Calculated properties

r²SCAN run on WTiC2 [R-3m, no. 166] finished: √⟨v_F²⟩ = 6.65 10⁵ m/s, intraband plasma frequency for a-axis polarisation = 6.01 eV, ωp,b = 6.01 eV, plasma frequency ωp along c = 4.96 eV
r²SCAN run on NbS [P-6m2] finished: √⟨v_F²⟩ = 5.91 10⁵ m/s, intraband plasma frequency for a-axis polarisation = 5.50 eV, ωp,b = 5.50 eV, plasma frequency ωp along c = 7.13 eV
r²SCAN run on CdBiBa2O6 [R-3, no. 148] finished: √⟨v_F²⟩ = 3.06 10⁵ m/s, intraband plasma frequency for a-axis polarisation = 2.42 eV, ωp,b = 2.42 eV, plasma frequency ωp along c = 2.66 eV
r²SCAN run on tantalum disulfide (TaS2) [P63/mmc, no. 194] finished: √⟨v_F²⟩ = 2.49 10⁵ m/s, intraband plasma frequency for a-axis polarisation = 2.50 eV, ωp,b = 2.50 eV, plasma frequency ωp along c = 0.95 eV